First-principles data

rev-vdW-DF2 predicts that H$_3$Pd$_4$ (space group No. 166) has a formation energy of -0.06 eV/atom.

r²SCAN+rVV10 predicts that 2H-NbS2 (space group P63/mmc) has a formation energy of -1.23 eV/atom. Measurements on NbS2 (phase not stated) find a formation enthalpy of -356 kJ/mol (298.15 K).

r²SCAN+rVV10 predicts that C$_{20}$H$_{56}$Br (space group No. 35) has a formation energy of -0.18 eV/atom.

r²SCAN predicts that Rb4SnO4 (space group P-1) has a formation energy of -1.62 eV/atom.

HSE06 gives Al$_2$As$_5$CuGeSi (space group No. 5) a formation energy of -0.29 eV/atom.

r²SCAN+rVV10 predicts that Au$_2$BaS$_2$ (space group No. 141) has a formation energy of -1.07 eV/atom.

r²SCAN+U predicts that Cu3HfTa3O11 (space group C2/c) has a formation energy of -2.62 eV/atom.

r²SCAN predicts that B$_4$Mn$_3$W (space group No. 36) has a formation energy of -0.41 eV/atom.

r²SCAN gives AcBe$_2$LaO$_5$ (space group No. 9) a formation energy of -3.34 eV/atom.

HSE06 predicts that FNdTe (space group No. 129) has a formation energy of -2.82 eV/atom.

r²SCAN+rVV10 predicts that F$_5$Hg$_2$Po (space group No. 92) has a formation energy of -1.74 eV/atom.

r²SCAN+rVV10 gives InGa3Se4 (space group P3m1) a formation energy of -0.65 eV/atom.

r²SCAN+rVV10 gives AsCuS$_2$ (space group No. 62) a formation energy of -0.23 eV/atom.

r²SCAN predicts that B$_2$O$_5$Si (space group No. 20) has a formation energy of -2.67 eV/atom.

vdW-DF-cx predicts that Ba$_3$Sn$_6$ThTl$_2$ (space group No. 164) has a formation energy of -0.51 eV/atom.

r²SCAN gives GaGe$_3$O$_4$Sc$_4$ (space group No. 111) a formation energy of -2.25 eV/atom.

r²SCAN predicts that Cu$_2$Ge$_3$Y$_2$ (space group No. 63) has a formation energy of -0.68 eV/atom.

r²SCAN predicts that Hf$_2$ReRh (space group No. 225) has a formation energy of -0.74 eV/atom.

HSE06 gives Sc(OCN)(OH)$_2$ (space group No. 9) a formation energy of -1.60 eV/atom.

r²SCAN predicts that BaO$_4$Pd$_2$ (space group No. 88) has a formation energy of -1.28 eV/atom.

r²SCANh gives CsCdAuTe2 (space group Cccm) a formation energy of -0.76 eV/atom.

r²SCAN predicts that LaSbSiO6 (space group P-31c) has a formation energy of -2.69 eV/atom.

r²SCAN+rVV10 gives CuLa$_2$SbSe$_5$ (space group No. 46) a formation energy of -1.41 eV/atom.

r²SCAN+rVV10 gives BaI$_4$Mg (space group No. 62) a formation energy of -1.57 eV/atom.

r²SCAN gives Be$_2$GeO$_4$ (space group No. 62) a formation energy of -2.41 eV/atom.

r²SCAN gives Na$_2$PdSn (space group No. 216) a formation energy of -0.27 eV/atom.

HSE06 predicts that Cs$_2$HfLi$_2$O$_4$ (space group No. 12) has a formation energy of -2.28 eV/atom.

r²SCAN gives Hf2ONCl2 (space group R3m) a formation energy of -2.37 eV/atom.

r²SCAN predicts that Li4Nd3Ge4 (space group Immm) has a formation energy of -0.75 eV/atom.

r²SCAN gives AlGaRb$_2$Sn$_4$ (space group No. 122) a formation energy of -0.17 eV/atom.

r²SCAN predicts that Cl$_2$Cs$_3$F$_6$Li$_2$Sc (space group No. 164) has a formation energy of -3.20 eV/atom.

vdW-DF-cx gives MgSb2Te4 (space group R-3m) a formation energy of -0.32 eV/atom.